GGA-PBE run on InMg5 (P-62m), (10-10) face, 14.4 Å film finished: mean distance to the nearest neighbour = 3.133 Å, distance between the film's outermost nuclei = 12.77 Å, shortest distance between two atoms = 3.096 Å
GGA-PBE run on TiMoN2 (P-6m2), (11-20) surface, 7.2 Å film finished: mean distance to the nearest neighbour = 2.071 Å, distance between the film's outermost nuclei = 5.654 Å, shortest distance between two atoms = 1.979 Å
GGA-PBE run on CdAg2 (Immm), (001) face, 9.0 Å film finished: mean distance to the nearest neighbour = 2.886 Å, distance between the film's outermost nuclei = 7.283 Å, shortest distance between two atoms = 2.880 Å
GGA-PBEsol run on BiTlCl4 (Cmmm), (010) face, 15.2 Å film finished: mean distance to the nearest neighbour = 2.761 Å, distance between the film's outermost nuclei = 13.68 Å, shortest distance between two atoms = 2.647 Å
GGA-PBEsol run on Al2NiRu (P4/mmm), (110) face, 8.4 Å film finished: mean distance to the nearest neighbour = 2.481 Å, distance between the film's outermost nuclei = 6.322 Å, shortest distance between two atoms = 2.417 Å
GGA-PBEsol run on VSe, (11-20) film, about 7 Å thick, with P for the outermost Se finished: mean distance to the nearest neighbour = 2.364 Å, height between the outermost atoms = 6.599 Å, distance from a replaced site to the nearest atom of the rest of the film = 2.328 Å
GGA-PBE run on niobium metal, (111) surface slab, about 10 Å thick, with Ti for the outermost Nb finished: mean distance to the nearest neighbour = 2.716 Å, height between the outermost atoms = 9.073 Å, distance from a replaced site to the nearest atom of the rest of the film = 2.644 Å
r²SCAN run on magnesia, (001) face, 10.5 Å film finished: mean distance to the nearest neighbour = 2.090 Å, distance between the film's outermost nuclei = 8.437 Å, shortest distance between two atoms = 2.080 Å
GGA-PBE run on CdO (Fm-3m), (001) surface, 7.2 Å film finished: mean distance to the nearest neighbour = 2.378 Å, distance between the film's outermost nuclei = 4.771 Å, shortest distance between two atoms = 2.371 Å
GGA-PBE run on scheelite-type strontium molybdate (I4_1/a), (001) face, 9.1 Å film finished: mean distance to the nearest neighbour = 1.915 Å, distance between the film's outermost nuclei = 7.966 Å, shortest distance between two atoms = 1.764 Å
GGA-PBE run on IrNi (P4/mmm), (110) face, 15.1 Å film finished: mean distance to the nearest neighbour = 2.572 Å, distance between the film's outermost nuclei = 13.08 Å, shortest distance between two atoms = 2.540 Å
r²SCAN run on Ga2BSbAs2 (P3m1), (11-20) face, 5.8 Å film finished: mean distance to the nearest neighbour = 2.272 Å, distance between the film's outermost nuclei = 4.512 Å, shortest distance between two atoms = 2.006 Å